Computed values

crystal & symmetry & system & functional & remark & result & experimental value \\
\hline
AgCuMg$_3$Y$_3$Zn & P$\bar{6}$, hexagonal & - & optB88-vdW & - & density of states within about 0.2 eV of the Fermi level 0.927 states/eV per atom & - \\
HfPtS4 & C2/m & - & r²SCAN+D3(BJ) & - & density 6.698 g/cm³; mean distance to the nearest neighbour 2.436 Å; lattice constant a 12.83 Å; lattice constant b 3.577 Å; lattice constant c 5.944 Å; β of the conventional cell 114.2 ° & - \\
Cr$_4$InNiSe$_8$ & F$\bar{4}$3m, cubic & - & optB88-vdW & doubtful & density of states within about 0.4 eV of the Fermi level 0.416 states/eV per atom; spin polarisation near the Fermi level 65.01 %; largest spin moment on one atom 2.849 μB & - \\
NbTi & Pmmn, orthorhombic & - & DFT-PBEsol & - & bulk modulus 140 GPa & - \\
B2 lanthanum antimonide & - & - & rVV10 & doubtful: it includes the strain energy of another functional's geometry & formation energy -1.0 eV/atom & LaSb (NaCl type, Fm-3m): formation enthalpy -70.8 kcal/mol \\
MoSSe$_3$W & P2$_1$/m, monoclinic & pressure: 1.5 GPa & vdW-DF2 & - & calculated band gap 0.8 eV & - \\
O$_8$S$_2$Sn & C2/m, monoclinic & - & DD-RSH-CAM & - & calculated band gap 7.4 eV & - \\
Be4FeSn & F-43m & - & DFT-PBEsol & - & bulk modulus 154 GPa & - \\
Cd2HgSnTe4 & P1 & - & SCAN+rVV10 & doubtful: it includes the strain energy of another functional's geometry & formation energy -0.3 eV/atom & - \\
Co$_3$Ni$_2$PtW$_2$ & Pmm2, orthorhombic & - & r²SCAN+rVV10 & - & volume 12 Å³/atom & - \\
Mg2PdH4 & I4/mmm & - & SOGGA11 & - & volume 9 Å³/atom & - \\
Fe$_2$Pt & Fd$\bar{3}$m, cubic & parallel spins & DFT-PBEsol & - & volume 12 Å³/atom & - \\
LaTeSe2O & P4/nmm & +2.25% biaxial strain in the (001) plane, other dimensions held & DFT-PBEsol & - & density of states within about 0.2 eV of the Fermi level 0.180 states/eV per atom; mean in-plane stress, positive in tension 4.006 GPa & - \\
nickel gallate & Imma, orthorhombic & - & DFT-HSE06 & - & net magnetic moment 0.3 μB/atom & - \\
CdMgRh$_8$Sn$_2$Zn$_4$ & I4/mmm, tetragonal & - & SevenNet-l3i5 (machine-learned potential) & - & formation energy -0.5 eV/atom & - \\
C$_2$N$_2$Te$_4$ & P2$_1$/c, monoclinic & - & optB86b-vdW & - & hole mass (harmonic mean over directions) 0.718 m_e & - \\